Simulation summary

crystal & space group & case & method & remark & result \\
\hline
m-HfO₂ & - & Br_O, charge 0, spin 1/2, on the O site with 3 Hf at a mean 2.08 Å, about C1 symmetry, nucleus: Br with 3 Hf at 2.49 to 2.68 Å and 4 O at 2.60 to 2.84 Å, part of the defect, 2.49 Å from the atom with the most spin & HSE06 hybrid DFT & the isotropic part lacks core polarization & principal ⁷⁹Br hyperfine value (smallest in size) -14.9 MHz; principal ⁷⁹Br hyperfine value (middle in size) -17.1 MHz; principal ⁷⁹Br hyperfine value (largest in size) -24.7 MHz \\
the reaction Ir(CH2CHCHCH2)(Cp)* + O* → Ir(cyclo[CCHCHCHCH])(CH2CHCHCH2)* + OH* on Ir(111) precovered with 7.4 O per nm² & - & 1.61 nm² cell & optB88-vdW//rev-vdW-DF2 & the same calculation in rev-vdW-DF2 missed its lab check on clean surfaces' barriers; the clean surface's cell may differ in width & energy of the transition state less that on the clean surface, both relative to the gas 0.54 eV \\
diamond cubic Si & Fd-3m, No. 227 & W_Si, defect charge -1, spin magnetic moment 1 μ_B & r2SCAN meta-GGA & - & distance from W to Si (the 4 nearest Si) 2.41 Å \\
amorphous 2:1:2 indium-gallium-zinc oxide & - & Ga atom (with a share of the trapped electrons; neighbours O at 1.86, 1.89 and 1.94 Å; nearest metal In at 2.69 Å; 1.48 Å from the defect) at an O vacancy with one H 3.2 Å away (charge -1; as H on metal; the missing O was bonded to 1 In, 1 Ga and 2 Zn; the metals nearest to the vacant site are Ga at 1.5 Å, In at 1.9 Å, Zn at 2.2 Å, In at 3.0 Å and In at 3.6 Å) & r²SCAN ΔSCF & not checked against measurements; a learned potential made the glass; metals trap two of the electrons, and in HSE06 such forms are almost never as stable as charge +1; without the cell's charged background, about 0.2 eV higher per unit of positive charge & core-level Ga 2p binding-energy shift (relative to its element's mean in the defect-free film) -0.47 eV \\
indium gallium oxide (amorphous, 1 In per 2 Ga) & - & O atom (bonded to 1 In and 3 Ga; 2.87 Å from the defect) at an O vacancy holding one H (charge -1; as H on metal; the missing O was bonded to 1 In and 2 Ga; nearest metals Ga at 1.7 Å, Ga at 1.9 Å, In at 2.2 Å, In at 3.2 Å and Ga at 3.5 Å) & LAK on r²SCAN geometries & such values missed their lab check; a learned potential made the glass; the structure isn't a minimum in HSE06; metals trap two of the electrons, and in HSE06 such forms are almost never as stable as charge +1 & quadrupole coupling C_Q of ¹⁷O -1.23 MHz \\
amorphous Ga2O3 & - & O atom (bonded to 3 Ga at 1.79 to 1.99 Å) (the higher in coupling of 2 such), defect-free, quenched sample 6 & LAK on r²SCAN geometries & such values missed their lab check; a learned potential made the glass & quadrupole coupling C_Q of ¹⁷O 5.34 MHz \\
gallium zinc oxide (amorphous, 1 Ga per 5 Zn) & - & O atom (of those within 4 Å) whose 1s level changes most at an O vacancy (charge 0) & LAK on r²SCAN geometries & such values missed their lab check; a learned potential made the glass; some sites include a lasting rearrangement of the glass & size of the quadrupole coupling C_Q of ¹⁷O (mean over 28 sites) 3.22 MHz; size of the quadrupole coupling C_Q of ¹⁷O (lowest of 28 sites) 1.61 MHz; size of the quadrupole coupling C_Q of ¹⁷O (highest of 28 sites) 5.10 MHz; scatter (1σ) of the size of the quadrupole coupling C_Q of ¹⁷O (over 28 sites) 0.89 MHz; size of the quadrupole coupling C_Q of ¹⁷O (mean over the 8 sites where it's bonded to 1 Ga and 2 Zn) 3.95 MHz; size of the quadrupole coupling C_Q of ¹⁷O (mean over the 6 sites where it's bonded to 1 Ga and 3 Zn) 2.88 MHz \\
diffusion of the pair of substitutional Sb and a vacancy on Si sites along the (011) twin boundary in C54 TiSi2 & - & a, b, c in order of increasing length & r2SCAN meta-GGA & not checked against measurements & migration barrier (along [100]) 1.92 eV; migration barrier (along [01-1]) 1.77 eV; migration barrier in the easiest direction minus the bulk's 0.88 eV; migration barrier in the easiest direction minus the bulk's, plus the segregation energy -0.09 eV \\
HfZrO₄ & Pc, No. 7 & Ag_Hf, polar o-phase, (001) planes stacked Hf/Zr/Hf/Zr, q = 0, spin state S = 1/2, local symmetry ~C1 & HSE06 hybrid DFT & - & net spin on all the Ag atoms 0.04 electrons; net spin on all the Hf atoms -0.01 electrons; net spin on all the O atoms 0.99 electrons; net spin on all the Zr atoms -0.02 electrons \\
V_O near the interfaces of a Hf₀.₅Zr₀.₅O₂/SiO₂ bilayer on Si(001) & - & 2.7 Å into the amorphous Hf0.5Zr0.5O2 from interface 2, the first interface of SiO2 with Hf0.5Zr0.5O2, at a site bonded to 1 Hf + 2 Zr & HSE06 hybrid DFT & one site in one model; a metastable level; includes a wider rearrangement of the stack; not converged with the cell's size; a lower structure may be missing; this method missed its lab check & transition level above valence band of Si (+2/+1) 1.09 eV; transition level below conduction band of Si (+2/+1) 0.04 eV; transition level above valence band of amorphous SiO2 (+2/+1) 4.56 eV; transition level below conduction band of amorphous SiO2 (+2/+1) 2.91 eV; transition level above valence band of amorphous Hf0.5Zr0.5O2 (+2/+1) 4.23 eV; transition level below conduction band of amorphous Hf0.5Zr0.5O2 (+2/+1) 1.08 eV \\
the gas-phase dissociative electron attachment e⁻ + Y(NCO)3 → Y(NCO)2 + NCO⁻ & - & - & PBE0-D3(BJ)//ωB97X-D3(BJ) & not checked against measurements & thermochemical threshold energy at 0 K 1.80 eV \\
Ta at the coincidence-site interface formed by Ru(0001) and wurtzite-type AlN(000-1) with N termination & - & solute coverage 1 atom per 0.76 nm², 4:3 coincidence cell, 30° rotation, AlN strained 0.5% and 0.5% & r2SCAN meta-GGA & this method missed its lab check; an idealized interface, with no sites tried inside the AlN & Rice-Wang change in the work of separation per solute atom (negative if embrittling) (solute on the Ru fracture surface) 1.08 eV; change in the work of separation per area (solute on the Ru fracture surface) 0.23 J/m² \\
Co substituting for Sc at the coincidence interface of Al3Sc(111) with Ru(0001) & - & one solute atom per 0.87 nm², matched at 3:13 surface cells, rotated by 16.1°, Ru strained by 2.7% and 2.7% & r2SCAN meta-GGA & not checked against measurements; an idealized interface, with no sites tried inside the Ru & segregation energy from a substitutional site in bulk Al3Sc (negative if bound) (most stable site) -1.47 eV \\
a free-standing (100) film of 8 cation layers cut from tetragonal (P42/nmc) ZrO2 & - & indexed on a 3.6 × 3.6 × 5.2 Å cell, with 1 NH3 taken up on each face per 37 Å² cell & r²SCAN+rVV10 & not checked against measurements; it may have no barrier to the lower form; only metastable & surface stress along the cell's 5.20 Å edge (positive if tensile) -1.92 N/m; surface stress perpendicular to the cell's 5.20 Å edge (positive if tensile) 2.06 N/m; magnitude of the shear surface stress along the cell's 5.20 Å edge 0.68 N/m \\
gas-phase reaction MoH2Cp2 + cyclo[NHSiH2NHSiH2] → MoH(cyclo[NSiH2NHSiH2])Cp2 + H2 & - & second reactant: a molecular model of a silazane ring of two Si; surface modeled: silicon nitride & ωB97X-D3(BJ) & - & Mo-N distance (new bond in the first product) 2.08 Å; Mo-N Mayer bond order (new bond in the first product) 0.72; Hirshfeld charge on the Mo in the first product 0.50 e; H-H distance (new bond in the second product) 0.76 Å; H-H Mayer bond order (new bond in the second product) 1.00 \\
rutile GeO₂ & - & (Al_Ge + Al_Ge) complex, global-minimum configuration found for each charge state & DD-r²SCAN & the supercell may bias an open shell's anisotropy; not checked against measurements & slope of the formation energy with tensile biaxial strain in the (001) plane (charge 0) -36 meV/%; slope of the formation energy with tensile strain under uniaxial stress along [100] (charge 0) -9 meV/% \\
clean α-Al₂O₃(0001) slab & - & F atom (bonded to C; F-C 1.33 Å; one of 3 alike) of intact adsorbed hexafluorobutadiene, surface coverage 0.73 nm⁻² & r²SCAN ΔSCF on r²SCAN+rVV10 geometries & not checked against measurements & core-level F 1s binding-energy shift (relative to F bonded to C in gaseous C4F6, a mean over 3 such atoms) -2.12 eV; initial-state part of the F 1s shift (relative to F bonded to C in gaseous C4F6, a mean over 3 such atoms) -1.15 eV; final-state (screening) part of the F 1s shift (relative to F bonded to C in gaseous C4F6, a mean over 3 such atoms) -0.97 eV \\
an O vacancy near the interface of orthorhombic HfO2(100) on amorphous SiO2 & - & 0.3 Å into the orthorhombic HfO2 from interface 1 & r2SCAN meta-GGA & one site in one model; a metastable level in HSE06; includes a wider rearrangement of the stack; the same calculation in HSE06 missed its lab check & transition level above valence band of orthorhombic HfO2 (+2/+1) 3.85 eV; transition level above valence band of orthorhombic HfO2 (+1/0) 2.17 eV \\
clean (110) surface of tungsten & - & C atom (bonded to O and Ru, and to 2 W of the surface) of intact adsorbed RuCpEt(CO)2, surface coverage 0.88 nm⁻² & r²SCAN on r²SCAN+rVV10 geometries & - & Bader charge of C (ground state) 0.09 e; Bader charge of C (with the core hole, counting its charge) -0.54 e; adsorbate's gain of Bader electrons with the core hole (which overstates the charge transfer) 1.05 \\
molybdenite (MoS₂) & P6₃/mmc, No. 194 & (C_S + F_S) complex, 2H polytype, at the measured lattice, charge -1, Cs symmetry, local vibrational mode: the 3rd highest of 4 & RPBE & - & harmonic wavenumber 610 cm-1 \\
B1-phase Al₀.₇₅Sc₀.₂₅N with Zn occupying 2.08% and Zr occupying 2.08% of cation sites & - & unstressed, disorder represented by a single Al₃₄Sc₁₂ZrZnN₄₈ quasirandom cell & r²SCAN+rVV10 & - & volume per cation site 18.41 Å³ \\
the aqueous oxidation of the Si-Si bond of SiH(SiH3)F-SiH3 (a cluster model of silicon) by ClO⁻ & - & 3 further explicit waters, etchant at 1 mol/L, multistep oxidation & r²SCAN-D4/SMD//B3LYP-D4 & this method missed its lab check; the change with temperature is unreliable; only the oxidant's O transfer was searched, and its Cl transfer may be much faster & log10 of the Eyring rate per bond in s⁻¹ (80 °C, 1 mol/L of etchant) 6.2 \\
cubic Y₂O₃ & - & Co_Y, 6-coordinate Y site, mean Y–O bond length 2.28 Å, spin-only moments 6 μB (charge +2) and 5 μB (charge +1), charge +1 in a higher-lying local minimum & HSE06 hybrid DFT & the same atoms are lower as another defect; the spin is unsure & mass-weighted displacement ΔQ between the charge states (+2/+1) 2.61 amu^½ Å; largest displacement of an atom between the charge states (+2/+1) 0.15 Å \\
reaction NiCp(NO)* → Ni(NO)* + (Cp)* on Ni/Si-terminated NiSi(111) precovered with 5.2 Cl per nm² & - & in-plane cell area 1.16 nm² & rev-vdW-DF2 & this method missed its lab check on clean surfaces' barriers; the saddle has no imaginary mode on a rigid slab; the surface itself rearranges; the layer rearranges into a higher form than its reference, and a lower one may exist; the search may have missed a lower arrangement of the layer; a lower path may have been missed; DFT didn't follow the whole path & energy of the transition state relative to the gas-phase reactant 0.21 eV \\
isolated Ti adatom at the B-type step (triangular microfacet) on Ag(111) & - & - & r²SCAN+rVV10 & the adatom is metastable, as it's lower once it enters or rearranges the surface & energy at the step's foot relative to the terrace -0.773 eV \\
α-quartz SiO₂(0001) with 9.7 geminal silanols per nm², after adding 2.8 HCl per nm² & - & one impact of a neutral 25 eV Ar atom, incident along the normal, on a line that passes 1.88 Å from Cl 2.1 Å above the top and 0.48 Å from H 0.6 Å above the top, slab at 0 K, depths below the host's highest atom, negative above it & r²SCAN molecular dynamics & the total energy wasn't well conserved; one trajectory, not a mean & kinetic energy of the projectile (at 39 fs) 13.66 eV; kinetic energy of the projectile (at 41.3 fs) 10.87 eV; kinetic energy of the projectile (at 87.5 fs) 1.71 eV; kinetic energy of the projectile (at 157.7 fs) 0.92 eV; kinetic energy of the projectile (at 232.4 fs) 0.76 eV; kinetic energy of the projectile (at 324.6 fs) 0.82 eV \\
reaction AlH3(N(CH3)3)* → AlH3* + N(CH3)3* on Al/Co-terminated CoAl(110) precovered with 6.6 Cl per nm² & - & in-plane cell area 0.91 nm² & rev-vdW-DF2 & this method missed its lab check on clean surfaces' barriers; no saddle was found on the path & energy of the proposed path's top relative to the gas-phase reactant -1.78 eV \\
hexagonal La₂O₃ & - & (Al_La + V_La) complex, charge state -3 & r2SCAN meta-GGA & such values missed their lab check & initial-state O 1s binding-energy shift from the perfect crystal (one atom 4.3 Å from the defect's centre) -0.64 eV; initial-state O 1s binding-energy shift from the perfect crystal (one atom 4.4 Å from the defect's centre) -0.59 eV; initial-state O 1s binding-energy shift from the perfect crystal (one atom 4.6 Å from the defect's centre) -0.58 eV; initial-state O 1s binding-energy shift from the perfect crystal (one atom 4.8 Å from the defect's centre) -0.22 eV; initial-state O 1s binding-energy shift from the perfect crystal (one atom 5.2 Å from the defect's centre) -0.54 eV \\
Ge(100)-(2×1) with Cl-saturated dimers (1 Cl on each dimer Ge) & - & one impact of a neutral 25 eV Ar atom, normal incidence, b = 0.71 Å and 1.29 Å to Ge atoms at 2.6 Å and 4.0 Å below the top respectively, T_s = 0 K & r²SCAN molecular dynamics & one trajectory, not a mean & greatest depth of the Ar (below the host's highest atom, negative above it) 1.19 Å; closest approach of the projectile to any Cl atom 2.46 Å; closest approach of the projectile to any Ge atom 1.58 Å; greatest recoil energy of any of the slab's Ge atoms 11.70 eV; greatest recoil energy of any of the slab's Cl atoms 0.42 eV \\
reaction Rh(acac)(cod)* + O* → Rh(cod)* + CH3C(O)2CHC(CH3)O* on Rh(111) precovered with 7.6 O per nm² & - & 1.57 nm² cell, acac: acetylacetonate, cod: 1,5-cyclooctadiene & harmonic transition-state theory on r²SCAN+rVV10//rev-vdW-DF2 & the same calculation in rev-vdW-DF2 missed its lab check on clean surfaces' barriers; the layer rearranges into a higher form than its reference, and a lower one may exist; the layer has a lower arrangement that the search missed; the barrier may be too high, as the path starts above the reactants' lowest state; the search may have missed a lower arrangement of the layer; the barrier may be too low, as DFT didn't follow the whole path; DFT didn't follow the whole path; the slab's lower magnetic state isn't used; may be too fast, as any rise to the separated fragments isn't counted & log10 of the forward rate constant in s⁻¹ (200 °C, per site at unit coverages) -6.0; log10 of the forward rate constant in s⁻¹ (300 °C, per site at unit coverages) -2.8; log10 of the forward rate constant in s⁻¹ (400 °C, per site at unit coverages) -0.7 \\
CH₃OH* → CH₂OH* + H* on Ru(0001) precovered with 9.8 CO/nm² & - & in-plane cell area 1.02 nm² & r²SCAN+rVV10//rev-vdW-DF2 & not checked against measurements & reaction energy (each species adsorbed separately) 0.10 eV \\
GaAlAs₂ (space group P-4m2) in which Cd replaces 3.12% of the Al atoms (3.4×10²⁰ cm⁻³) & - & chemically ordered alloy, periodic neutral impurities, r2SCAN lattice of the undoped host, spin-orbit coupling neglected & TASK on r²SCAN geometries & the same calculation in HSE06 missed its lab check & optical effective mass (undoped host with as many holes in rigid bands) 0.464 m_e; unscreened plasma energy (undoped host with as many holes in rigid bands) 1.01 eV \\